Computed values

[r2SCAN+rVV10] Sn2GeSi3N8 [R3m], neutral Si vacancy, 28-atom cell: calculated highest occupied to lowest unoccupied eigenvalue gap = 0.000 eV
[r²SCAN] Ga2Au3Pd3 [P-62m], Ni replacing Pd (NiPd), substituted fraction x = 1/9: unit cell dimension a = 6.975 Å, unit-cell edge length c = 2.967 Å, average of the 12 shortest interatomic distances from the doping site = 2.758 Å, atomic volume change ΔΩ/Ω0 = -1.244 %